Calculated properties

gaseous As(NEt2)2(OH), name: bis(diethylamino)(hydroxy)arsine / r2SCAN-D4//ωB97X-D3(BJ) (remark: not checked against measurements) / ionisation energy (vertical): 7.21 eV / IP_ad: 6.88 eV
bare bixbyite In2O3(111), Si atom (in Cl2HSi; bonded to H and 2 Cl, and to O of the surface) of reacted SiHCl3 (split into Cl2HSi (on O) and Cl (on In)), coverage 0.56 per nm² / r2SCAN ΔSCF on r2SCAN+rVV10 geometries (remark: its lab check passed, but had no case like this; other products may be lower) / Si 2p3/2 core ionization energy (relative to the vacuum level of the surface with no adsorbate, calibrated using one experimental peak): 108.27 eV
zincblende InP, Au on the In site (Au$_{In}$), charge +1, spin 3/2, about Td symmetry, nucleus: In with 4 P at 2.56 Å, 7.22 Å from the atom with the most spin, mean of 12 alike / hybrid DFT (HSE06) (remark: the ground state is unsure; the isotropic part lacks core polarization) / ¹¹⁵In isotropic hyperfine constant: -5.83 MHz / axial hyperfine parameter b for indium-115 (with A∥ = a + 2b): -0.12 MHz
CH$_3$CH$_2$I* → CH$_3$CHI* + H* on Mo(110) precovered with 1.8 CH$_2$CHCHCH$_2$/nm², supercell area of 1.12 nm² / rev-vdW-DF2 (remark: this method missed its lab check on clean surfaces' barriers; the layer has a lower arrangement that the search missed; only an estimate, as no saddle converged; a reactant or product has no intact minimum; further bonds break past the saddle) / intrinsic activation energy of the surface step, from the adsorbed reactant: 0.21 eV
amorphous GaZnO_x (Ga/Zn = 1/2), O atom (of a hydroxyl; neighbours Zn at 2.06 Å (which has 4 O), Zn at 2.08 Å (4 O), Zn at 2.08 Å (4 O); H at 0.968 Å; 0.97 Å from the defect) at interstitial H (charge -1; as a hydroxyl; nearest metals Zn at 2.4 Å, Zn at 2.6 Å, Zn at 2.6 Å, Zn at 2.6 Å and Zn at 2.7 Å) / LAK on r2SCAN geometries (remark: such values missed their lab check; a learned potential made the glass; metals trap two of the electrons, and in HSE06 such forms are almost never as stable as charge +1; includes a lasting rearrangement of the glass) / nuclear quadrupole coupling constant C_Q of ¹⁷O: -7.01 MHz / EFG tensor asymmetry: 0.47
wurtzite ZnO (P63mc), Al on Zn's site next to Cu on Zn's site, charge +1, Cs symmetry, local vibrational mode: the highest of 7, mainly a stretch of O-Al / HSE06 at r2SCAN's lattice (remark: its lab check passed, but had no case like this) / ω$_{harm}$: 714 cm⁻¹
amorphous GaZnO_x (Ga/Zn = 5/1), Ga atom (bonded to 4 O; to 5 O without the defect; 2.42 Å from the defect) at an O vacancy (charge +2; the missing O was bonded to 3 Ga and 1 Zn; nearest metals Zn at 2.3 Å, Ga at 2.4 Å, Ga at 2.5 Å, Ga at 2.6 Å and Ga at 3.2 Å) / DFT (r2SCAN) (remark: such values missed their lab check; a learned potential made the glass; includes a lasting rearrangement of the glass) / ⁷¹Ga quadrupolar coupling constant C_Q: 25.3 MHz / EFG tensor asymmetry: 0.14
gas-phase dissociative ionization e⁻ + YCl2(NEt2) → YCl2 + NEt2⁺ (rearranged) + 2 e⁻ / ωB97M-V//ωB97X-D3(BJ) (remark: not checked against measurements) / thermochemical onset at 0 K: 8.93 eV
amorphous SiO$_2$ slab bearing 4.1 OH per square nanometer of surface, band of the symmetric N-C stretch of CH3 bonded to N (one mode per cell) at the reacting site before the step O-H* + (O)2Hf(C5H5)(NMe2)* → (O)3Hf(C5H5)* + HNMe2 (earlier: HfCp(NMe2)3 binds at O-H and loses NMe2 as HNMe2, then the grafted group loses NMe2 as HNMe2 to another O-H), 1.5 nm² surface cell / DFT (PBEsol) (remark: such values missed their lab check in r2SCAN+rVV10; one small patch, and a learned potential made the glass) / harmonic vibrational wavenumber ν̃: 959 cm⁻¹
rutile O$_2$Sn, Zn on the Sn site (Zn$_{Sn}$), charge +1, spin 3/2, about Cs symmetry, nucleus: O with 2 Sn at 2.15 to 2.16 Å and 1 Zn at 2.36 Å, with the most spin, mean of 2 alike / hybrid DFT (HSE06) (remark: a lower, rearranged state exists) / oxygen-17 hyperfine interaction tensor eigenvalue closest to zero: 28.2 MHz / principal component of A(¹⁷O) with the second-largest magnitude: 28.7 MHz / ¹⁷O principal hyperfine coupling constant (largest in magnitude): -106 MHz / core-polarization contribution to the ¹⁷O isotropic hyperfine coupling constant: 38.7 MHz
monoclinic ZrO2 (P21/c), Ir on Zr's site, charge 0, spin 1/2, about C1 symmetry, nucleus: Zr with 7 O at 2.06 to 2.32 Å, 3.36 Å from the atom with the most spin / r2SCAN on HSE06 geometries (remark: hardly checked against measurements for such a metal; the isotropic part is numerically unsure by about 3 MHz; the isotropic part lacks core polarization; in a test radical the isotropic part was over 25% off the all-electron value) / isotropic hyperfine parameter a for zirconium-91: -10.4 MHz
periodic (101) heterostructure of rutile-structured TiO$_2$ and SnO$_2$, period of 1 + 3 cation planes, relaxed to zero stress, Pc symmetry, axes referred to ideal rutile / r2SCAN+rVV10 (remark: not checked against measurements; undoped rutile TiO2 comes out much too soft) / mean polar displacement Δ_Ti along a: 0.124 Å / average polar shift of Ti in the b direction: 0.000 Å / c component of the average Ti polar displacement: 0.058 Å / ionic polarisation using formal charges: 6.6 μC/cm²
clean InAs(001) β2(2×4), reaction AsH2C(CH3)3(g) → AsHC(CH3)3* + H* (dissociative adsorption; AsHC(CH3)3 goes to the In atom and H to the As atom) at a threefold atom at the trench's edge and the dimer atom that it bears (bare In and bare As), 2.96 nm² supercell / transition-state theory on rev-vdW-DF2//r2SCAN+rVV10 (remark: r2SCAN+rVV10 missed its lab check on barriers) / log10(k/s⁻¹) from the adsorbed state at 400 °C: 5.8 / log10(k/s⁻¹) from the adsorbed state at 550 °C: 7.1 / log10(k/s⁻¹) from the adsorbed state at 700 °C: 8.0
gas-phase protolytic ligand exchange between ZrF$_4$ and HN(CH$_3$)$_2$ forming Zr(N(CH$_3$)$_2$)F$_3$ and HF / transition-state theory with Eckart tunneling on ωB97M-V//ωB97X-D3(BJ) (remark: this method missed its lab check on rates) / log10(k$_∞$/k$_{coll}$) at 100 °C: -14.8 / log10(k$_∞$/k$_{coll}$) at 200 °C: -12.4 / log10(k$_∞$/k$_{coll}$) at 300 °C: -10.8 / log10(k$_∞$/k$_{coll}$) at 400 °C: -9.7
reaction Si3H8* → SiH3SiH2SiH2* + H* on Si-terminated PtSi(011) (axes b < a < c) precovered with 4.4 PF3 per nm², supercell area of 1.58 nm² / rev-vdW-DF2 (remark: the layer has a lower arrangement that the search missed; the search may have missed a lower arrangement of the layer; the saddle is mainly another motion than the bond's breaking) / breaking Si-H bond distance at the TS: 1.59 Å / rigid-slab imaginary frequency at the first-order saddle point, given as a positive number: 73 cm⁻¹ / net Bader charge of the adsorbate at the transition state: 0.21 e / ZPE difference between transition state and initial state: -0.05 eV
diamond-cubic Ge (Fd-3m), Sr on Ge's site, charge -2, Sr relaxed off the site, like an interstitial beside a vacancy, no free-carrier scattering / HSE06 (partly with r2SCAN force constants) + T-matrix and Boltzmann transport (remark: the same calculation in r2SCAN missed its lab check on dopants that give free carriers; from a small supercell, whose images affect the defect strongly; rough, as an atom is too loosely held to be harmonic) / k$_L$ (300 K, defect conc. 1e17 cm⁻³): 66.0 W/mK / lattice thermal conductivity at 300 K for a defect concentration of 1 × 10¹⁸ cm⁻³: 62.5 W/mK / phononic thermal conductivity at 300 K with 1 × 10¹⁹ defects per cubic centimetre: 46.9 W/mK / κ$_{ph}$ (T = 300 K, N$_{def}$ = 1 × 10²⁰ cm⁻³): 19.9 W/mK
uncovered Pt(111) surface, reaction MoOCl4 → MoOCl3* + Cl* (dissociative adsorption), 1.07 nm² supercell / r2SCAN+rVV10 (remark: its electronic state is in doubt) / ZPE shift of the initial-state adsorption energy (before reaction): 0.00 eV
amorphous In-Ga-Zn oxide (In:Ga:Zn = 3:2:1), O atom (bonded to 2 Ga and 1 Zn; 3.33 Å from the defect) at an O vacancy (charge +2; the missing O was bonded to 1 In, 1 Ga and 1 Zn; nearest metals Ga at 2.2 Å, In at 2.5 Å, Zn at 2.6 Å, In at 3.1 Å and Ga at 3.5 Å) / HSE06 on r2SCAN geometries (remark: such values missed their lab check; a learned potential made the glass) / nuclear quadrupole coupling constant C_Q of ¹⁷O: 6.39 MHz
amorphous In-Ga-Zn-O (In:Ga:Zn = 4:1:1), non-defective / HSE06 on r2SCAN geometries (remark: such values missed their lab check; a learned potential made the glass) / maximum mean magnitude of the ⁶⁷Zn nuclear quadrupole coupling constant C_Q over 7 quenched samples: 30.9 MHz / 1σ scatter of the mean quadrupole coupling constant magnitude C_Q of ⁶⁷Zn over 7 quenched samples: 4.0 MHz / mean size of the quadrupole coupling C_Q of ⁷¹Ga, mean over 7 quenched samples: 16.4 MHz / mean size of the quadrupole coupling C_Q of ⁷¹Ga, lowest of 7 quenched samples: 14.1 MHz / gallium-71 mean absolute C_Q (max of 7 quenched samples): 18.6 MHz / 1σ scatter of the mean quadrupole coupling constant magnitude C_Q of ⁷¹Ga over 7 quenched samples: 1.6 MHz
reaction of gaseous ScI$_3$ with 5/2 SiH$_3$Cl(g) to give solid ScSi, 3/2 SiI$_2$(g), 5/2 H$_2$(g) and 5/2 HCl(g) / optB88-vdW//rev-vdW-DF2 (remark: this method missed its lab check, putting depositions too far uphill) / ZPE-uncorrected reaction energy (electronic energies only): 4.16 eV / Δ$_r$G at 200 °C, p$_i$ = 1 bar for every gas: 2.38 eV / Δ$_r$G at 300 °C, p$_i$ = 1 bar for every gas: 2.04 eV / Δ$_r$G at 400 °C, p$_i$ = 1 bar for every gas: 1.70 eV
reaction NiCp(NO)* → Ni(Cp)* + NO* on Ni/Si-terminated NiSi(111) precovered with 5.2 CH3 per nm², supercell area of 1.16 nm² / optB88-vdW//rev-vdW-DF2 (remark: the same calculation in rev-vdW-DF2 missed its lab check on clean surfaces' barriers; the layer rearranges into a higher form than its reference, and a lower one may exist; an adsorbed state may be short-lived) / intrinsic activation energy of the surface step, from the adsorbed reactant: 0.34 eV
In-site-doped InP (F-43m) with 6.1×10²⁰ Mn atoms per cm³ (3.12% of that sublattice), periodic neutral doping, host r2SCAN-rVV10 lattice, site symmetry -43m, without spin-orbit coupling / DFT (r2SCAN) (remark: not checked against measurements; one dopant per cell can't show mixed charge states) / number of free holes per dopant atom: 1
WSi2 (I4/mmm), B on Si's site / RPBE (remark: not checked against measurements) / E$_f$ − E$_f$,min for B sites, Si-rich limit bounded by zero native defect formation energy: 0.37 eV
hydroxylated α-Al$_2$O$_3$(1-102) surface with 4.1 terminal and 4.1 bridging OH groups per nm², band of the bend of OH bonded to Al and Hf (the lower in wavenumber of 2 such; one mode per cell) at the reacting site after the step O-H* + HfCl4 → O-HfCl3* + HCl, 1.2 nm² surface cell / DFT (PBEsol) (remark: not checked against measurements; the product may have lower forms; rough, from few k-points) / in-plane infrared intensity I$_x$ + I$_y$ per cell: 120 km/mol